| Compound | Space group | Case | Theory | Remark | Result |
|---|---|---|---|---|---|
| pyrochlore Lu2Ti2O7 | Fd-3m, No. 227 | under uniaxial strain of -0.5% in the [001] direction | PBEsol | - | mean electronic relative permittivity 6.092; long-wavelength refractive index (mean over directions) 2.468; birefringence (extraordinary less ordinary index) -0.006 |
| Cs2GeCl5I | I4mm | -0.75% biaxial strain in the (110) plane | PBEsol | doubtful | mean electronic relative permittivity 3.488; long-wavelength refractive index (mean over directions) 1.868 |